Within mBEEF, NdRuAsO (P4/nmm) is found to have a density of states N(E) averaged over approximately EF ± 0.2 eV of 0.450 states/eV per atom, a spin polarization ratio near the Fermi energy of 49.42 % and a maximum spin magnetic moment on a single atom of 2.779 μ_B. Within HSE06, a (100) slab of Sr2Zn3As2O2 (I4/mmm) (slab thickness = 4.1 Å) is found to have a calculated minimum vertical band gap of 1.246 eV. Within PBEsol, a (100) slab of FeIr2 (C2/m) (slab thickness = 18.6 Å) (remark: not the ground state) is found to have a density of states N(E) averaged over approximately EF ± 0.2 eV of 1.171 states/eV per atom, a spin polarization ratio near the Fermi energy of 5.47 % and a maximum spin magnetic moment on a single atom of 2.266 μ_B. Within TM, a (010) slab of RuPtO4 (P2_1/c) (slab thickness = 6.7 Å) is found to have a calculated energy band gap of 0.00 eV.